CsBe4B3O9 (Pnma, no. 62) | HSE | calculated min. direct gap 7.25 eV
thallium tungsten oxide (Tl4WO5) (I4, no. 79) | HSE | calculated min. direct gap 3.11 eV | ρ_calc 9.62 g/cc | E_compound − E_competing phases 21 meV atom⁻¹
sodium calcium indium antimonide (NaCaInSb2) (Cmc21, no. 36) | HSE | calculated min. direct gap 0.51 eV | ρ_calc 4.80 g/cc
mercury palladium platinum sulfide (HgPd2PtS4) (P21/c, no. 14) | r²SCAN | calculated min. direct gap 0.79 eV
Hg3Ta2SO4F10 (Fdd2, no. 43) | r²SCAN+rVV10 | calculated min. direct gap 3.05 eV
sodium oxide (Na2O2) (P-6m2, no. 187) | HSE | calculated min. direct gap 3.88 eV
RbB2F7 (P1, no. 1) | HSE | calculated min. direct gap 10.59 eV
magnesium zinc oxide (Mg2ZnO3) (I4/mmm, no. 139) | HSE | calculated min. direct gap 5.20 eV | ρ_calc 4.75 g/cc | E_compound − E_competing phases 42 meV atom⁻¹
lithium iridium sulfide (LiIrS2) (P-3m1, no. 164) | HSE | calculated min. direct gap 2.36 eV
cesium lead tin bromide (Cs2PbSnBr6) (Fm-3m, no. 225) | HSE | calculated min. direct gap 1.39 eV
radium lanthanum tantalum oxide (Ra2LaTaO6) (R-3, no. 148) | HSE | calculated min. direct gap 5.10 eV | ρ_calc 8.66 g/cc | E_compound − E_competing phases -27 meV atom⁻¹
sodium tin oxide (Na2Sn2O5) (Cmcm, no. 63) | r²SCAN | calculated min. direct gap 2.63 eV